tetragonal CaO6SrTi2 (P4/mmm, tetragonal) was studied in AM05, where its calculated band gap equals 1.82 eV.

ScSbSe2Te (R3m) was studied in PBE+D3(BJ), where its calculated band gap equals 0.29 eV.

Within PBE0@PBE, Sn2BiTaO6 (R-3) is found to have a calculated band gap of 3.51 eV.

Within HSE06@PBE, Si-I is found to have a calculated band gap of 1.17 eV. When it is measured, the band gap is 1.17 eV (diamond).

B33 NiZr (-2.4% (001) biaxial strain, out-of-plane dimension fixed) was studied in GGA-PBEsol, where its calculated band gap equals 0.00 eV. Experiment gives unstrained NiZr (CrB type, Cmcm) a band gap of 0 eV (a metal, no gap).

orthorhombic AgCu3O2 (Cmce, orthorhombic) ([100] axis strained uniaxially by +1%) was studied in PBEsol0, where its calculated band gap equals 2.57 eV.

Within r2SCAN+rVV10, RuCoNiSi6 (P3m1) (at 10 GPa) is found to have a calculated band gap of 0.00 eV.

Within SCAN, Be2Zn2S3Se (P3m1) is found to have a calculated band gap of 2.72 eV.